Calculated properties

| Compound | Space group | System | Functional | Remark | Result |
|---|---|---|---|---|---|
| amorphous-phase HfO2, θ(F) = 6.7 nm⁻² | - | ligand transfer F* + Ga(NMe2)3 → NMe2* + GaF(NMe2)2, which hands NMe2 to a top Hf atom (originally bonded to 5 F and 1 O), 1.19 nm^2 surface supercell | HSE06-D3(BJ)//r2SCAN+rVV10 | r2SCAN+rVV10 missed its lab check on barriers; a higher saddle may lie on the way; a lower path may exist; one patch of a glass that a learned potential made; the surface is metastable, as it has a lower form | ΔE‡ relative to the adsorbed state 1.93 eV; relative energy of the transition state, with the separated reactants as zero -0.51 eV; reverse activation barrier relative to the adsorbed products 0.58 eV |
| indium gallium zinc oxide | P2/m | N_O–Sn_Ga complex, chemically ordered cations, lowest-energy relaxed structure in each charge state | DFT-HSE06 | its two charges lie on unlike sites or axes; not checked against measurements | (+/0) defect level above the top of the valence band 1.34 eV; pressure coefficient of ε(+1/0) − EV -15 meV/GPa; pressure derivative of the (+1/0) level depth below the conduction-band minimum 38 meV/GPa |
| single Bi atom on freestanding graphene containing a 21.8° tilt grain boundary composed of 5-7 rings | - | adsorbed state, 96-atom supercell of the sheet | r2SCAN+rVV10 | - | work function of the face carrying the atom 4.46 eV |
| Cl-covered Si(110) | - | reaction SiH2(g) + Cl* → SiH2Cl* (insertion in a surface bond) at a surface Si atom, 1.25 nm² cell | RPBE//r2SCAN+rVV10 | not checked against measurements; includes the strain of a crowded layer | transition-state energy relative to the adsorbed state 0.65 eV; reverse activation barrier Ea(rev) 2.70 eV |
| bare Mo(110) slab | - | reaction [C6H5N]H* + Mo(NMe2)4 → [C6H5N]Mo(NMe2)3* + HNMe2 (Mo(NMe2)4 = tetrakis(dimethylamido)molybdenum) at a full inhibitor layer of aniline (bound by aniline → C6H6N* + ½ H2; 2.6 per nm²), simulation cell cross-section 1.54 nm² | rev-vdW-DF2//r2SCAN+rVV10 | not checked against measurements | transition-state level, with the zero of energy at the separated reactants 1.14 eV; ΔE‡ (from the adsorbed state) 1.81 eV; final-state energy with products adsorbed, relative to reactants at infinite separation -0.02 eV; ΔEr for non-interacting reactants going to non-interacting products 0.09 eV |
| amorphous SiO2 surface at a coverage of 4.1 OH per nm² | - | N atom (in a molecule with no bond to the surface; bonded to H and 2 Si; accepting an H bond from O, donating an H bond to O) of intact adsorbed SiMe3(NHSiMe3), adsorbed at a surface density of 0.69 × 10¹⁴ per cm² | r2SCAN+rVV10 | one small patch, and a learned potential made the glass; the surface is metastable, as it has a lower form | r(N-H) 1.02 Å; r(N-Si) 1.77 Å; hydrogen-bond distance to the H of the donor O–H group 1.70 Å; H···O hydrogen-bond length (as donor) 2.21 Å; z coordinate relative to the highest non-hydrogen atom of the slab without adsorbate 0.9 Å |
| Pd/Si-terminated Fe2P-type Pd2Si(0001) with one adsorbed C atom per cell | - | cut with its top layer 1.75 Å above the next (Pd/Si) layer, termination variant 1, 145 Å² surface cell | LAK + Boltzmann transport | the same calculation in r2SCAN missed its lab check on pure metals | drift-momentum loss fraction 1 − p on electron scattering (specular = 0) 0.593; surface-scattering contribution to the resistivity–thickness product per surface, thick-film limit 28.53 μΩ cm nm; diffuse electron scattering cross section per defect 77.6 Å²; Δ(ρd) at 1 defect/nm², relative to the clean surface 37.31 μΩ cm nm |
| bare W(110) slab | - | reaction MoOCl4 → MoOCl3* + Cl* at a full inhibitor layer of butanethiol (bound by BuSH → C4H9* + S* + ½ H2; 2.7 per nm²), 1.48 nm² surface unit cell, gas-phase pressure of 10 Pa | transition-state theory on r2SCAN+rVV10 | not checked against measurements; an unconfirmed saddle; the inhibitors move aside, over an unknown barrier; with estimated vibrations | activation energy of the reaction from the adsorbed state, from the local Arrhenius slope at 400 °C 0.45 eV; log10 of the prefactor of the reaction from the adsorbed state in s⁻¹ at 400 °C 13.2; log10(k/s⁻¹) from the adsorbed state at 400 °C 9.8; log10 of the reverse rate constant in s⁻¹ at 400 °C 4.3; log10 of the reactive sticking probability at 400 °C 0.0 |
| amorphous indium gallium zinc oxide with an atomic ratio of In:Ga:Zn = 1:3:2 | - | O atom (bonded to 3 Ga at 1.85 to 1.92 Å), quenched sample no. 1, free of defects | r2SCAN with semicore states | such values missed their lab check; a learned potential made the glass | ¹⁷O quadrupolar coupling constant C_Q 5.44 MHz |
| [Ga(SO3)(H2O)5]⁺ dissolved in water | - | octahedral, singlet, ligand bound by 1 O; ligand, in any protonation state: sulfite | ωB97M-V/SMD//B3LYP-D4 with no outer waters | - | HOMO energy -9.291 eV; lowest unoccupied molecular orbital (LUMO) energy (state may be diffuse) 0.331 eV; ΔE_solv (continuum model) -539.4 kJ/mol; dipole moment about the center of mass 25.90 D |
| CH3CH2CH2CH3* → CH3CH2CH2CH2* + H* on Ir(111) | - | - | RPBE//rev-vdW-DF2 | - | energy of the activated complex relative to the reactant in the gas phase 1.21 eV |
| production of OH⁻ plus ZrO(OH) by dissociative attachment of a free electron to vapor-phase ZrO(OH)2 | - | - | B2GP-PLYP-D3(BJ)//ωB97X-D3(BJ) | not checked against measurements | thermodynamic threshold (T = 0 K) 3.48 eV |
| formation of HF and GeCl(OH)3 from HCl and GeF(OH)3 in aqueous solution | - | 1 molar in pure water, molecules treated as undissociated, explicit solvent omitted | r2SCAN-D4/SMD//B3LYP-D4 | checked against only a few measurements; the continuum hydrates HF too weakly | Gibbs free energy change for the reaction at 25 °C -3.9 kJ/mol |
| bare Ru(0001) slab | - | reaction [CH3O3S]* + HfCl4 → Cl* + [CH3O3S]HfCl3* at a full inhibitor layer of methanesulfonic acid (bound by MeSO3H → CH3SO3* + ½ H2; 5.7 per nm²), simulation cell cross-section 1.57 nm² | optB88-vdW//r2SCAN+rVV10 | not checked against measurements | final-state energy with products adsorbed, relative to reactants at infinite separation -1.15 eV |
| amorphous gallium zinc oxide with an atomic Ga:Zn ratio of 5:1 | - | H atom (neighbours Ga at 1.68 Å (which has 5 O), Ga at 1.99 Å (4 O), Ga at 2.18 Å (4 O); nearest O at 2.34 and 2.38 Å) at interstitial H (charge -1; as H on metal; nearest metals Ga at 1.7 Å, Ga at 2.0 Å, Ga at 2.2 Å, Ga at 2.7 Å and Ga at 2.9 Å) | DFT-r2SCAN | such values missed their lab check, which had only other elements; a learned potential made the glass; usually not the lowest form at this charge; the sign means little, as η is near 1 | C_Q (e²qQ/h) of ²H -0.038 MHz; quadrupole asymmetry parameter η 0.89 |
| isolated neutral O–Si atom pair | - | lowest-energy state found, zero impact parameter, as a function of c.m. collision energy | scalar-relativistic r2SCAN | not checked against measurements | distance of closest approach r0 at E = 1 eV 1.136 Å; distance of closest approach r0 at E = 3 eV 1.110 Å; distance of closest approach r0 at E = 10 eV 1.041 Å; distance of closest approach r0 at E = 30 eV 0.925 Å; distance of closest approach r0 at E = 100 eV 0.727 Å; distance of closest approach r0 at E = 300 eV 0.4988 Å |
| pyridine adsorbed on fluorinated α-Al2O3(0001), with 15.3 bridging F per nm² | - | associative (non-dissociative) adsorption at 0.73 nm⁻² | HSE06-D3//r2SCAN+rVV10 | not checked against measurements | Ead (negative values indicate attraction to the surface) -0.45 eV |
| amorphous Si3N4 surface with 4.3 NH2 nm⁻² and 4.3 NH nm⁻² | - | reaction N-H* + MoO2Cl2 → N-MoO2Cl* + HCl at a full inhibitor layer of benzotriazole (bound by benzotriazole + NH2* → C6H4N3* + NH3; 3.4 per nm²), less one molecule per cell,, 1.16 nm² surface unit cell, gas-phase pressure of 10 Pa | transition-state theory on HSE06-D3(BJ)//r2SCAN+rVV10 | not checked against measurements; its edge-sharing tetrahedra may be unusually reactive; one patch of a glass that a learned potential made; the slab has a lower form; with estimated vibrations | log10 of the site-normalised net rate (s⁻¹) at 250 °C, parallel reactions not considered -2.5; log10 of the site-normalised net rate (s⁻¹) at 400 °C, parallel reactions not considered -2.0; log10 of the site-normalised net rate (s⁻¹) at 550 °C, parallel reactions not considered -1.6 |
| bare RuAl(110) surface | - | C atom (bonded to H and 2 C, and to 2 Ru of the surface; one of 2 alike) of intact adsorbed MgCp2, adsorbed at a surface density of 1.00 × 10¹⁴ per cm² | RPBE ΔSCF on r2SCAN+rVV10 geometries | its lab check passed, but had no case like this; partly dissociated, with a bond stretched by over 18%; at best metastable, as a reacted form is lower | BE(C 1s) relative to the Fermi edge with single-line experimental calibration 284.65 eV |
| wurtzite zinc monoxide | P63mc | Ru_i center | DFT-HSE06 | a lower state may be missing; this method missed its lab check on levels | zero-phonon energy for electron capture at a centre of charge +3 1.55 eV; lattice relaxation energy for electron capture by the +3 charge state 0.84 eV; mean phonon energy Eph for capture of an electron by the +3 charge state 64 meV; HR factor S, lower limit (e⁻ capture, charge state +3) 13.1; configuration-coordinate crossing-point barrier for electron capture by the +3 charge state 0.15 eV; PL peak position for radiative electron capture by the +3 charge state 0.71 eV |
| amorphous indium gallium oxide with an atomic In:Ga ratio of 2:1 | - | O atom (of a hydroxyl; neighbours In at 2.20 Å (which has 5 O), In at 2.23 Å (6 O), In at 2.25 Å (6 O); H at 1.012 Å; 1.01 Å from the defect) at an O vacancy holding two H (charge +2; as one H on metal and a hydroxyl; the missing O was bonded to 4 In; nearest metals In at 2.1 Å, In at 2.2 Å, In at 2.3 Å, In at 2.6 Å and In at 3.6 Å) | DFT-r2SCAN | such values missed their lab check; a learned potential made the glass; the sign means little, as η is near 1 | ¹⁷O quadrupolar coupling constant C_Q -3.33 MHz; quadrupole asymmetry parameter η 0.95 |
| Si-O acid hydrolysis of SiF3-OSi(NH2)3 (SiON cluster model) by H3O⁺(aq) | - | 3 additional explicit water molecules, 1 M etchant, associative mechanism | LC-ωPBE-D3(BJ)/SMD//B3LYP-D4 | this method missed its lab check | free energy of the product complex with respect to the isolated reactants at 25 °C -30.2 kJ/mol |
| isolated neutral P–Cl atom pair | - | lowest-lying electronic state obtained | scalar-relativistic r2SCAN | - | excitation energy from the lowest to the next electron configuration found at 0.15 Å 0.19 eV; excitation energy from the lowest to the next electron configuration found at 0.4 Å 0.31 eV; excitation energy from the lowest to the next electron configuration found at 0.5 Å 0.98 eV; excitation energy from the lowest to the next electron configuration found at 0.6 Å 0.84 eV; excitation energy from the lowest to the next electron configuration found at 0.7 Å 0.71 eV; excitation energy from the lowest to the next electron configuration found at 0.8 Å 0.08 eV |
| gaseous IrOI2⁺ | - | singlet, cation of: diiodooxoiridium | ωB97M-V//ωB97X-D3(BJ) | a ground state's spin is unsure | ΔE(singlet → triplet) excluding zero-point energy 0.07 eV |
| P on S's site in free-standing monolayer 2H-MoS2 | - | - | r2SCAN+rVV10 + SOC | such values missed their lab check | (+/0) defect level above the top of the valence band -0.36 eV; (+/0) defect level below the bottom of the conduction band 2.09 eV; ε(+1/0) − E_vac -6.49 eV; (0/−) defect level above the top of the valence band 0.56 eV; (0/−) defect level below the bottom of the conduction band 1.17 eV; ε(0/-1) − E_vac -5.56 eV |
| bare Cu(111) slab | - | reaction [C2H5O]* + Hf(NEtMe)4 → NEtMe* + [C2H5O]Hf(NEtMe)3 (Hf(NEtMe)4 = tetrakis(ethylmethylamido)hafnium) at a full inhibitor layer of ethanol (bound by EtOH → C2H5O* + ½ H2; 4.7 per nm²), less one molecule per cell,, simulation cell cross-section 1.48 nm² | optB88-vdW//r2SCAN+rVV10 | not checked against measurements | transition-state level, with the zero of energy at the separated reactants 0.00 eV; ΔE‡ (from the adsorbed state) 1.24 eV; final-state energy with products adsorbed, relative to reactants at infinite separation -1.14 eV; ΔEr for non-interacting reactants going to non-interacting products -0.12 eV |
| Co(0001) (clean surface) | - | C atom (in C2H5S; bonded to 3 H and C) of reacted EtSH (split into C2H5S (on Co) and H (on Co)), adsorbed at a surface density of 1.19 × 10¹⁴ per cm² | r2SCAN ΔSCF on r2SCAN+rVV10 geometries | its lab check passed, but had no case like this; other products may be lower; the hole is probably overscreened in this small cell | BE(C 1s) relative to the Fermi edge with single-line experimental calibration 284.82 eV |
| amorphous indium gallium oxide with an atomic In:Ga ratio of 1:5 | - | Ga atom (neighbours O at 1.85, 1.85, 1.88 and 1.90 Å; nearest metal Ga at 3.00 Å; 2.34 Å from the defect) at an O vacancy holding one H (charge 0; as H on metal; the missing O was bonded to 1 In and 3 Ga; nearest metals Ga at 1.9 Å, Ga at 2.1 Å, In at 2.3 Å, Ga at 2.3 Å and In at 3.5 Å) | DFT-r2SCAN | not checked against measurements; a learned potential made the glass; it may ionize in a larger cell; this method's Ga and In couplings were 30 to 70% too small in two measured radicals; the isotropic part lacks core polarization; this form is never the stable one in HSE06 | isotropic hyperfine parameter for ⁶⁹Ga 88.1 MHz; smallest-magnitude ⁶⁹Ga A-tensor principal value 82.6 MHz; intermediate-magnitude principal value of the ⁶⁹Ga hyperfine tensor 83.2 MHz; largest-magnitude principal value of the ⁶⁹Ga hyperfine tensor 98.4 MHz |
| Nb(110) with 3.3 Cl per nm² on its terrace | - | etch step *NbCl2 + *Cl → NbCl3(g) (the Nb is an adatom, and takes Cl from the terrace), 1.23 nm² cell | r2SCAN+rVV10 | the open-shell product is less sure | zero-point correction to the reaction energy to the separated products -0.05 eV |
| transition state in the aqueous cleavage of the Ga-O bond of Ga(OH)2(H2O)-OSi(OH)3 (a cluster model of a silicate of Ga) by acid hydrolysis with H3O⁺ | - | 3 further explicit waters, etchant at 1 mol/L, hydrolysis; at this point: Ga-O breaks | B3LYP-D4/C-PCM | - | gallium–oxygen separation along the bond to the leaving group 2.650 Å; modulus of the imaginary frequency ωi 55 cm^-1 |
| oxygen vacancy in amorphous mixed In–Zn oxide, metal ratio In:Zn = 1:1 | - | - | HISS | a learned potential made the glass; not checked against measurements | site-to-site spread (SD) of the lowest single-jump vacancy barrier, q = +2 0.43 eV |
| LaIr4B4 | P42/n | cell and coordinates from the r²SCAN meta-GGA | r2SCAN + SOC | - | vF (Fermi-surface average) 3.29 ×10⁵ m/s |